rVV10 predicts that a sheet of SnAt2 (P63mc) (2 layers) has an energy of cleavage of 0.3 J/m².
hybrid DFT (HSE06) gives Mg2Zn3Al2(1 1 0) surface (C2/m) (t_film = 11.1 Å) a mean density of states in a window of roughly ±0.2 eV centred on EF of 0.301 states/eV per atom.
DFT (LDA) predicts that the (010) surface of Sr2Pd2Zn3 (C2/m) (10.3 Å film) has a mean density of states in a window of roughly ±0.2 eV centred on EF of 0.422 states/eV per atom.
DFT (r2SCAN) predicts that S substituting for O (site 3 of 3) in LaFe3B4O12 (R32) (8.33% S) (remark: not the ground state) has a total magnetization of the cell of 15 Bohr magnetons and a highest spin moment of any atom of 4.071 Bohr magnetons.
vdW-DF3-opt1 predicts that Hf2ZnC(0 0 1) surface (Cmcm) (t_film = 8.9 Å) (remark: doubtful: it includes the strain energy of another functional's geometry) has a surface formation energy of 2.0 J/m².
DFT (LDA) predicts that TiSi2C3(11-20) surface (P3m1) (t_film = 9.4 Å) has a computed energy band gap of 0.7 eV.
DFT (r2SCAN) gives a neutral S-site vacancy (site 3 of 4) in Cd2STe (R3m) (48 atoms per supercell) an average outward displacement of the defect's nearest neighbors of -0.189 angstrom and a maximum host-atom displacement of 0.888 angstrom.
DFT-PBEsol gives Ni on the Ir site in ZrIrP (P31m) (site fraction 1/9) a mean density of states in a window of roughly ±0.4 eV centred on EF of 0.514 states/eV per atom.
hybrid DFT (HSE06) predicts that a (10-10) film of Mg2Eu (about 11 Å thick, with Ca for the outermost Eu) has a net magnetic moment μ of 1.3 μB per atom.
DFT (r2SCAN) predicts that Zn on the Ag site in PtAg3 (Pm-3m) (site fraction 1/24) has a ΔE_sub of -0.8 eV.
DFT (LDA) gives Nb2CrMn(1 1 0) surface (Fm-3m) (t_film = 4.3 Å) a net magnetic moment μ of 0.7 μB per atom.
DFT-PBEsol predicts that a neutral Ag antisite on the Sn site in Ag2CuSnSe4 (I-42m) (32-atom simulation cell, with respect to the elemental phases) has a formation enthalpy of 1.9 eV.
hybrid DFT (HSE06) gives a neutral Al vacancy (next to 6 Al, 3 W and 3 Zr) in Zr3W3Al2C4 (P3m1) (48-atom cell, from the pure elements) (remark: doubtful: it includes the strain energy of another functional's geometry) a formation enthalpy of 3.5 eV.
DFT (r2SCAN) predicts that ZrPtSi(10-10) surface (P6_3mc) (t_film = 10.9 Å) (remark: doubtful: the cells may differ in a second way, such as a distortion that only some of them made, so their differences needn't come from the stated change) has a surface formation energy of 2.0 J/m².
hybrid DFT (HSE06) predicts that a neutral F interstitial in Sr2CdO3 (Immm) (30-atom cell, from the pure elements) has a formation enthalpy of -0.6 eV.
Stillinger-Weber (force field) predicts that CdHg2S2Se (Cmc2_1) has a B0 of 61 GPa.